formula	space group	system	functional	remark	result
MgO	Fm-3m	interstitial N, charge -1	HSE06 (partly with r2SCAN force constants) + T-matrix	not checked against measurements; the defect's scattering is probably a little low; a charged defect's resonance can depend on the cell's size	ν$_{res}$, lowest resonant scattering frequency of phonons, sharp or broad, from phase shifts 5.3 THz
Σ11 (113)[1$\bar{1}$0] symmetric tilt grain boundary in L1₂ Al$_3$Sc with Cu at the Al site	-	solute coverage 1.81 atoms/nm²	r2SCAN + Landauer transport	this method missed its lab check on pure metals' clean boundaries; the solute hardly binds there; the solute's site lies off the boundary plane; may not be converged	additional specific resistance due to the solute 0.15 fΩ m²; resistance–area product (RA) 1.89 fΩ m²; average reflection probability R 51.9 %; Landauer conductance per unit area 0.2751 ×10¹⁵ S/m²
the reaction SiCl2F* → SiClF* + Cl* on Si-terminated ZrSi2(021) (axes c < a < b)	-	-	harmonic transition-state theory on RPBE//rev-vdW-DF2	the saddle has no imaginary mode on a rigid slab; the barrier may be too low, as DFT didn't follow the whole path	log₁₀ of the forward rate constant k$_f$ (s⁻¹) at 200 °C 6.0; log₁₀ of the forward rate constant k$_f$ (s⁻¹) at 300 °C 7.1; log₁₀ of the forward rate constant k$_f$ (s⁻¹) at 400 °C 7.8; log10 k$_b$ (s⁻¹ per site, unit coverages) at 300 °C 1.8
the transition state of the gas-phase ligand exchange Ru(CH3)Cp(CO)2 + Zn(C2H5)2 → Ru(C2H5)Cp(CO)2 + Zn(C2H5)(CH3)	-	singlet path	ωB97X-D3(BJ)	-	distance between the Ru and C atoms of the bond being broken 2.99 Å; order of the breaking ruthenium-carbon bond from Mayer analysis 0.14; distance between the Zn and C atoms of the bond being broken 2.03 Å; order of the breaking zinc-carbon bond from Mayer analysis 0.80; forming Ru–C bond length 3.32 Å; Mayer bond order of the forming Ru-C bond 0.08
O vacancy near the amorphous Al$_2$O$_3$/amorphous SiO$_2$ interface	-	6.1 Å into the amorphous SiO2 from interface 1, total charge 0, reaction: among the atoms of Si-Si + a free H atom, a step that forms Si-H	RPBE	one path at one site in one model; a more direct path may be much lower; may include a change elsewhere in the stack; not checked against measurements	energy of the transition state relative to the final state 3.20 eV
wurtzite ZnO with Na on 8.33% of the cation sites and Y on 8.33% of the cation sites	-	stress-free, one quasi-random Zn40Na4Y4O48 cell, lowest unconstrained path found for polarization reversal in 48 formula units	r2SCAN+rVV10	not checked against measurements	energy barrier for polarization reversal 42.7 meV per formula unit
OH-terminated α-cristobalite SiO$_2$(101) with 4.9 single Si-OH groups per nm²	-	band of the scissor of CH2 bonded to C and Ru (mixed with the C-C stretch of CH2 bonded to C and Ru; antisymmetric deformation of CH3 bonded to C; 2 modes per cell) at the reacting site after the step O-H* + Ru(EtCp)(dmpd) → O-Ru(dmpd)* + EtCpH (dmpd = 2,4-dimethylpentadienyl), computational cell 1.6 nm² in area	r2SCAN+rVV10	such values missed their lab check in r2SCAN+rVV10; the product may have lower forms	lower end of the band's harmonic frequency range 1490 cm⁻¹; max. harmonic freq. in the band 1515 cm⁻¹
a-InGaZnO (In:Ga:Zn = 1:4:1)	-	O atom (bonded to 3 Ga; 3.70 Å from the defect) at an O vacancy holding two H (charge +2; as one H on metal and a hydroxyl; the missing O was bonded to 2 Ga and 1 Zn; nearest metals Ga at 1.9 Å, Ga at 2.2 Å, Zn at 2.6 Å, Ga at 3.0 Å and Ga at 3.6 Å)	HSE06 on r2SCAN geometries	such values missed their lab check; a learned potential made the glass	electric quadrupole coupling constant C_Q of the O-17 nucleus 5.57 MHz
ordered Hf$_{0.5}$Zr$_{0.5}$O$_2$	Pc	complex of an interstitial hydrogen atom and an aluminum-on-hafnium substitution, polar orthorhombic phase, Hf and Zr in alternate (001) planes, charge +1, spin 1/2, about C1 symmetry, nucleus: Al with 6 O at 1.86 to 2.14 Å and 1 H at 2.13 Å, part of the defect, 2.14 Å from the atom with the most spin	PBEsol on HSE06 geometries	a lower, rearranged state exists	²⁷Al quadrupolar coupling constant 3.87 MHz; N↑ − N↓ in the atom's Voronoi cell -0.003 electrons
diffusion of the pair of substitutional Al and a vacancy on Si sites along the (211) twin boundary in C11b WSi2	-	-	RPBE	not checked against measurements	ΔE$_m$ ([1$\bar{2}$0]) 1.54 eV; ΔE$_m$ ([21$\bar{5}$]) 1.54 eV; migration barrier along the easiest direction, referenced to bulk 0.93 eV
bare Ru(0001)	-	band of the rock of CH3 bonded to C (mixed with the skeletal bend at CH bonded to two C and O; the 4th highest in wavenumber of 4 such; one mode per cell) at the reacting site after the step AlMe2(OiPr) → AlMe(OiPr)* + Me*, 1.0 nm² cell	PBEsol	such values missed their lab check in r2SCAN+rVV10; the product may have lower forms	ω$_{harm}$ 374 cm⁻¹
Si(100)-(2×1), with one F on each dimer atom	-	surface F atom (bonded to Si of the adsorbate; level with the adsorbate-free surface's top heavy atom) beside reacted SiH2I2 (split into FH2ISi (with F from the slab, with no bond to the surface) and I (on Si)), coverage 0.85 per nm²	HSE06 ΔSCF on r2SCAN+rVV10 geometries	its lab check passed, but had no case like this; other products may be lower	binding energy E$_b$ of the fluorine 1s level with respect to the vacuum level of the surface without adsorbates (calibrated to one measured line) 692.01 eV
the third transition state in the aqueous cleavage of the Si-Si bond of Si(SiH3)F2-SiH3 (a cluster model of silicon) by F⁻	-	2 further explicit waters, etchant at 1 mol/L, associative path; at this point: 2 H transfers	ωB97M-V/SMD//B3LYP-D4	-	central Si atomic charge (IAO) 1.65 e; net atomic charge of the leaving Si from IAO population analysis -0.19 e
Al(C$_2$H$_5$)$_3$* dissociating to Al(C$_2$H$_5$)$_2$* + C$_2$H$_5$* on Al/Cu-terminated η2 CuAl(001) in the b < c < a axis convention	-	-	optB88-vdW//rev-vdW-DF2	this method puts whole depositions too far uphill	reaction energy E$_{rxn}$, non-interacting separate adsorbates -0.42 eV
Si–H bond-breaking reaction of the model silicon cluster Si(SiH$_3$)$_3$-H with water in the aqueous phase	-	direct pathway with no adduct intermediate, in pure water, 6 extra water molecules treated explicitly	r2SCAN-D4/SMD//B3LYP-D4	this method missed its lab check; the change with temperature is unreliable	log10 k (Eyring, per bond, k in s⁻¹, 80 °C, pure water) -7.5; log10 k (Eyring, per bond, k in s⁻¹, 160 °C, pure water) -5.3
an extra O atom in amorphous Ta36Si14N50	-	in one cell, at the most stable site, with nearby atoms Si 1.66, Ta 2.09, Ta 2.40 Å away, without zero-point energy	r2SCAN	not checked against measurements; a most stable site has a host atom moved to another place, and a lower one may have been missed; a learned potential made the glass	lowest site solution energy per atom referenced to gaseous O$_2$ in its triplet state -4.14 eV
bare AlN(10-10)	-	F atom (in C5H2F5O2; bonded to C, and to Al of the surface) of reacted hexafluoroacetylacetone (enol) (split into C5H2F5O2 (on Al and N) and F (on Al)), coverage 1.08 per nm²	PBEsol ΔSCF on r2SCAN+rVV10 geometries	its lab check passed, but had no case like this; other products may be lower	binding energy E$_b$ of the fluorine 1s level with respect to the vacuum level of the surface without adsorbates (calibrated to one measured line) 693.05 eV
O-site vacancy in 1:5 In:Ga amorphous oxide (cation atomic ratio)	-	simulation cell of 180 atoms, sample ID 5, Fermi level at the conduction band bottom, energies vs. ½O$_2$	HSE06	a learned potential made the glass; not checked against measurements	defect formation energy at the lowest-energy site, q = +2 2.95 eV
CH$_3$C(CH$_2$)CH$_3$ on the Al-terminated (110) surface of D0₂₃ ZrAl$_3$	-	-	detailed balance with unit sticking on optB88-vdW//rev-vdW-DF2	the same calculation in rev-vdW-DF2 missed its lab check on binding energies	log10 k$_{des}$ (s⁻¹) at 200 °C 7.7; log10 k$_{des}$ (s⁻¹) at 300 °C 9.4; log10 k$_{des}$ (s⁻¹) at 400 °C 10.6
amorphous Ga$_2$O$_3$	-	O atom (bonded to 3 Ga; 2.63 Å from the defect) at an O vacancy (charge +2; the missing O was bonded to 3 Ga; nearest metals Ga at 2.3 Å, Ga at 2.3 Å, Ga at 2.5 Å, Ga at 3.1 Å and Ga at 3.1 Å)	r2SCAN	not checked against measurements; a learned potential made the glass; without the cell's charged background, about 0.2 eV higher per unit of positive charge; with the core hole its sign may differ	O 1s BE shift (initial state only) vs. mean O BE of the defect-free film 0.48 eV; initial-state oxygen 1s core-electron binding energy minus that of the same atom without the defect 0.72 eV
fcc Ir Σ3(112)[1$\bar{1}$0] symmetrical tilt grain boundary with Zn solute	-	0.72 nm² per solute atom	r2SCAN	this method missed its lab check	segregation energy at the most stable site, relative to a substitutional site in bulk Ir (negative = favorable segregation) -0.16 eV
monolayer AlTe isostructural with GaSe, on a monolayer of polar In$_2$S$_3$ isostructural with α-In$_2$Se$_3$	-	1×1 over 1×1 cells, lattice matched by straining the polar layer, polar layer's dipole directed away from GaSe-type AlTe at its sixfold side	HSE06 on r2SCAN+rVV10 geometries	not checked against measurements	calculated E$_{gap}$ 0.16 eV
bixbyite In$_2$O$_3$	Ia$\bar{3}$	complex of a magnesium-on-indium substitution and a magnesium-on-indium substitution, charge -1, spin 1/2, on the In site with 6 O at a mean 2.18 Å and the In site with 6 O at a mean 2.19 Å, about C1 symmetry, nucleus: In with 6 O at 2.14 to 2.24 Å, 4.69 Å from the atom with the most spin	r2SCAN on HSE06 geometries	this charge is never the stable one; the isotropic part lacks core polarization	isotropic part of the ¹¹⁵In hyperfine interaction -54.0 MHz; axial hyperfine parameter b for indium-115 (with A∥ = a + 2b) 3.08 MHz
a-InGaZnO (In:Ga:Zn = 3:1:1)	-	In atom (bonded to 4 O and 1 H; to 5 O without the defect; 1.99 Å from the defect) at an O vacancy holding one H (charge +1; as H on metal; the missing O was bonded to 2 In and 1 Ga; nearest metals Ga at 1.8 Å, In at 2.1 Å, In at 2.6 Å, In at 3.2 Å and In at 3.7 Å)	LAK on r2SCAN geometries	such values missed their lab check, which had only other elements; a learned potential made the glass	¹¹⁵In quadrupolar coupling constant C_Q -290 MHz